Simulation summary

Task: estimate the r²SCAN+D3(BJ) result for a sheet of PtTa2S4Se2 in C2/m (1 layer).
Answer: enthalpy of formation -0.89 eV per atom

Task: estimate the N12 result for Ta4Ag7PdCu4 in I4mm.
Answer: enthalpy of formation 0.18 eV per atom